rev-vdW-DF2 gives LaPtGe3 (space group I4mm) a density of states within about 0.2 eV of the Fermi energy of 0.281 states/eV per atom.
r2SCAN+SOC predicts that Sc2WMo (space group P4mm) has a density of states within about 0.2 eV of the Fermi energy of 0.760 states/eV per atom and an average Fermi velocity of 3.275 10⁵ m/s.
PBEsol gives LaIrGe (space group P63/mmc) a density of states within about 0.2 eV of the Fermi energy of 0.794 states/eV per atom, an unscreened plasma energy averaged over polarisation directions of 3.830 eV, a Drude ħω_p (ab-plane component) of 3.967 eV, a Drude ħω_p (c-axis component) of 3.541 eV, a bulk resistivity × MFP, directional mean of 15.46 10⁻¹⁶ Ω m² and an in-plane ρλ product of 15.80 10⁻¹⁶ Ω m².
r2SCAN+rVV10 gives ZrWSSe3 (space group P3m1) a density of states within about 0.2 eV of the Fermi energy of 0.303 states/eV per atom.
r2SCAN predicts that CaZn2GaAl (space group Imm2) has a density of states within about 0.2 eV of the Fermi energy of 0.346 states/eV per atom, an unscreened plasma energy averaged over polarisation directions of 6.016 eV and a bulk resistivity × MFP, directional mean of 12.07 10⁻¹⁶ Ω m².
v2-sregTM gives Zr3C2 (space group R3m) a density of states within about 0.2 eV of the Fermi energy of 0.585 states/eV per atom.
r2SCAN+SOC gives SrMgZn2 (space group R-3m) (on the lattice of SrMgCu2) a density of states within about 0.2 eV of the Fermi energy of 0.528 states/eV per atom and an average Fermi velocity of 5.706 10⁵ m/s.
HSE06 predicts that Ni2AuIn2 (space group P3m1) has a density of states within about 0.2 eV of the Fermi energy of 0.367 states/eV per atom.
HSE06 predicts that Ir2CuAl (space group P4mm) (same cell size and shape as Ag2CuAl) has a density of states within about 0.2 eV of the Fermi energy of 0.596 states/eV per atom and an average Fermi velocity of 4.287 10⁵ m/s.
r2SCAN gives Ga2N (space group I41/amd) a density of states within about 0.2 eV of the Fermi energy of 0.510 states/eV per atom.
HSE06 predicts that Ti3Pt2NiGa3 (space group P-62m) has a density of states within about 0.2 eV of the Fermi energy of 0.396 states/eV per atom.
WC gives Cu5Ge (space group R32) (+2.4% equibiaxial strain in (0001)) a density of states within about 0.2 eV of the Fermi energy of 0.309 states/eV per atom.